Simulation summary

With ωB97M-V//r2SCAN+rVV10, we obtain for the reaction N-H* + Mo(PhEt)2 → N-Mo(PhEt)(PhEt·H)* (Mo(PhEt)2 = bis(ethylbenzene)molybdenum) on amorphous Si₃N₄ film surface with NH₂ and NH site densities of 4.3 and 4.3 nm⁻², respectively (1.16 nm² cell) (remark: r2SCAN+rVV10 missed its lab check on barriers; a lower path may exist; a structure isn't fully relaxed; its edge-sharing tetrahedra may be unusually reactive; one patch of a glass that a learned potential made; the slab has a lower form) an E_TS − E(separated reactants) of 1.14 eV.